Calculated properties

Within r²SCAN, the (110) MgCuGa2 surface [#123] is found to have a work function of 3.94 eV.